Computed values

Formula, Case, Method, Remark, Reaction energy (from the separated reactants to the adsorbed products) [eV]
monoclinic HfO2(001) after amination to coverages of 3.8 nm⁻² bridging NH2 and 3.8 nm⁻² bridging OH, "reaction MoCl5 → MoCl4* + Cl*, cell footprint 1.06 nm²", HSE06-D3(BJ)//r²SCAN+rVV10, not checked against measurements; the slab has a lower form, -2.22